DFT results

## (11-20) hexagonal GdPPt surface in P-6m2, No. 187, 10.3-Å-thick slab
DFT-HSE06 results
theoretical band gap: 0.00 eV

## orthorhombic S2TeZn3 in Cmc21, No. 36
PET-OMAD-S (machine-learned potential) results
formation energy: -0.66 eV per atom

## orthorhombic Ba3Sr in Cmcm, No. 63, neutral barium vacancy (V(Ba)) (next to 4 Ba and 4 Sr), strontium-rich, 32 atoms/cell
DFT-r2SCAN results
formation energy: 1.14 eV

## hexagonal Ge3Ta2Zr3 in P63/mcm, No. 193, neutral tantalum vacancy (V(Ta)), periodic cell with 32 atoms
DFT-HSE06 results
density of states within about 0.4 eV of the Fermi level: 0.407 states/eV per atom